First-principles data

Formula  Case  Method  Remark  Electromechanical coupling kt² [%]
wurtzite-type AlN substituted with beryllium on 12.5% of the cation sites and compensating nitrogen vacancies on 4.17% of the nitrogen sites  stress-free, one quasi-random Al42Be6N46 cell  HSE06 hybrid DFT  the same calculation in r2SCAN+rVV10 missed its lab check  6.9